DFT results

[rev-vdW-DF2//r²SCAN+rVV10] CoCp(CO)2 adsorbed on hydroxylated monoclinic ZrO2(-111), with 4.5 bridging OH per nm², coverage 0.75 per nm², intact (remark: not checked against measurements): E_ad (negative values indicate attraction to the surface) = -0.71 eV
[transition-state theory on optB88-vdW//r²SCAN+rVV10] clean Ru(0001) surface, reaction HfCl4 → HfCl3* + Cl* at a full inhibitor layer of benzaldehyde (bound by benzaldehyde → C7H5O* + ½ H2; 2.5 per nm²), less one molecule per cell,, 10 Pa gas pressure, 1.57 nm² cell (remark: not checked against measurements; an unconfirmed saddle; other bonds change too; the inhibitors move aside, over an unknown barrier; with estimated vibrations): log10 of the reverse rate constant in s⁻¹ at 250 °C = 2.5